Computed values

monoclinic CrLiBr4 [P2/m], 2D sheet, 1 monolayer
functional: PBEsol+DMFT
largest lasting moment of a d shell in the paramagnet: 3.158 μB
largest instantaneous moment of a d shell: 3.328 μB

auricupride (Cu3Au), Si-for-Au substitution, substituted fraction x = 1/8
functional: DFT-PBEsol
density of states within about 0.4 eV of the Fermi level: 0.300 states/eV per atom

tetragonal Mo2WTa [P4/mmm], (110) facet, 6.7 Å thick layer
functional: DFT-PBEsol
surface energy: 3.3 J/m²

ZrIrP [Pnma], (100) surface, 16.2 Å film
functional: vdW-DF-cx
density of states within about 0.2 eV of the Fermi level: 0.327 states/eV per atom

trigonal ordered Ba0.5Ca0.5AgZn [P-3m1]
functional: DFT-PBEsol
lowest optical phonon at the zone centre (negative if imaginary): 58.66 cm⁻¹

monoclinic SnMg3STe2Se [Cm]
functional: DFT-r2SCAN
onset of strong absorption (10 per μm): 2.024 eV
reflectance at 589 nm: 39.47 %
refractive index at 589 nm: 4.242
extinction coefficient at 589 nm: 0.746
refractive index at 193 nm: 1.828
extinction coefficient at 193 nm: 2.088

IrCu2Al9 [P4/mmm], neutral Al vacancy (site 1 of 4), 48-atom cell
functional: DFT-HSE06
density of states within about 0.4 eV of the Fermi level: 0.275 states/eV per atom

Ti4CSb2 [I4/mmm], (001) surface, 7.0 Å film
functional: DFT-r2SCAN
theoretical band gap: 0.0 eV